{"formula": "baddeleyite (ZrO₂)", "case": "Al_Zr–Ge_Zr complex, q = -1", "xc": "r2SCAN", "remark": "such values missed their lab check", "initial-state O 1s binding-energy shift from the perfect crystal (one atom 2.9 Å from the defect's centre) [eV]": -0.37, "initial-state O 1s binding-energy shift from the perfect crystal (one atom 3.0 Å from the defect's centre) [eV]": -0.44, "initial-state O 1s binding-energy shift from the perfect crystal (one atom 3.4 Å from the defect's centre) [eV]": -0.88, "initial-state O 1s binding-energy shift from the perfect crystal (one atom 3.8 Å from the defect's centre, the 3rd highest in value of 3 sorts there) [eV]": -0.51, "initial-state O 1s binding-energy shift from the perfect crystal (one atom 3.8 Å from the defect's centre, the 2nd highest in value of 3 sorts there) [eV]": -0.37, "initial-state O 1s binding-energy shift from the perfect crystal (one atom 3.8 Å from the defect's centre, the highest in value of 3 sorts there) [eV]": 0.24}
{"formula": "ordered Hf₀.₅Zr₀.₅O₂", "sg": "Pc, monoclinic", "case": "La_Zr–Y_Hf complex, polar orthorhombic phase, alternating Hf/Zr (001) layers, charge state 0", "xc": "r2SCAN", "remark": "such values missed their lab check", "initial-state O 1s binding-energy shift from the perfect crystal (one atom 3.2 Å from the defect's centre, the 3rd highest in value of 3 sorts there) [eV]": -0.23, "initial-state O 1s binding-energy shift from the perfect crystal (one atom 3.2 Å from the defect's centre, the 2nd highest in value of 3 sorts there) [eV]": 0.35, "initial-state O 1s binding-energy shift from the perfect crystal (one atom 3.2 Å from the defect's centre, the highest in value of 3 sorts there) [eV]": 3.15, "initial-state O 1s binding-energy shift from the perfect crystal (one atom 3.5 Å from the defect's centre) [eV]": 0.02, "initial-state O 1s binding-energy shift from the perfect crystal (one atom 3.9 Å from the defect's centre) [eV]": -0.19, "initial-state O 1s binding-energy shift from the perfect crystal (one atom 4.0 Å from the defect's centre, the lower in value of 2 sorts there) [eV]": -0.38}
{"formula": "rutile TiO₂", "case": "Cr_Ti center, q = +2", "xc": "r2SCAN", "remark": "such values missed their lab check", "initial-state O 1s binding-energy shift from the perfect crystal (one atom 1.7 Å from the defect's centre, the lower in value of 2 sorts there) [eV]": 1.30, "initial-state O 1s binding-energy shift from the perfect crystal (mean over 2 atoms 1.7 Å from the defect's centre, the higher in value of 2 sorts there) [eV]": 1.42, "initial-state O 1s binding-energy shift from the perfect crystal (mean over 2 atoms 2.0 Å from the defect's centre) [eV]": 0.27, "initial-state O 1s binding-energy shift from the perfect crystal (one atom 2.2 Å from the defect's centre) [eV]": 0.04, "initial-state O 1s binding-energy shift from the perfect crystal (one atom 3.3 Å from the defect's centre) [eV]": -0.04, "initial-state O 1s binding-energy shift from the perfect crystal (mean over 3 atoms 3.4 Å from the defect's centre) [eV]": 0.02}
{"formula": "rhombohedral LaAlO₃", "case": "Hf_Al–V_Al complex, q = -2", "xc": "r2SCAN", "remark": "such values missed their lab check", "initial-state O 1s binding-energy shift from the perfect crystal (one atom 4.0 Å from the defect's centre) [eV]": -0.87}
{"formula": "monoclinic HfO₂", "sg": "P2₁/c, monoclinic", "case": "Sr_Hf–Fᵢ complex, q = -3", "xc": "r2SCAN", "remark": "such values missed their lab check", "initial-state O 1s binding-energy shift from the perfect crystal (one atom 4.0 Å from the defect's centre) [eV]": -0.74}
{"formula": "bixbyite In2O3", "sg": "Ia-3", "case": "N on O's site next to Ti on In's site, charge 0, on the In site with 6 O at 2.13 to 2.23 Å", "xc": "r2SCAN", "remark": "such values missed their lab check", "initial-state O 1s binding-energy shift from the perfect crystal (one atom 2.2 Å from the defect's centre) [eV]": 0.04, "initial-state O 1s binding-energy shift from the perfect crystal (one atom 2.3 Å from the defect's centre) [eV]": -0.20, "initial-state O 1s binding-energy shift from the perfect crystal (one atom 2.4 Å from the defect's centre) [eV]": 0.11, "initial-state O 1s binding-energy shift from the perfect crystal (one atom 2.5 Å from the defect's centre) [eV]": 0.08, "initial-state O 1s binding-energy shift from the perfect crystal (one atom 3.2 Å from the defect's centre) [eV]": -0.25, "initial-state O 1s binding-energy shift from the perfect crystal (one atom 3.5 Å from the defect's centre) [eV]": -0.10}
{"formula": "sapphire (Al₂O₃)", "case": "La_Al–Si_Al complex, q = -1", "xc": "r2SCAN", "remark": "such values missed their lab check", "initial-state O 1s binding-energy shift from the perfect crystal (one atom 2.9 Å from the defect's centre) [eV]": -1.77, "initial-state O 1s binding-energy shift from the perfect crystal (one atom 3.2 Å from the defect's centre) [eV]": -0.75, "initial-state O 1s binding-energy shift from the perfect crystal (one atom 3.3 Å from the defect's centre) [eV]": -0.82, "initial-state O 1s binding-energy shift from the perfect crystal (one atom 3.6 Å from the defect's centre) [eV]": -0.75, "initial-state O 1s binding-energy shift from the perfect crystal (one atom 4.0 Å from the defect's centre) [eV]": -0.81, "initial-state O 1s binding-energy shift from the perfect crystal (one atom 4.1 Å from the defect's centre) [eV]": -0.77}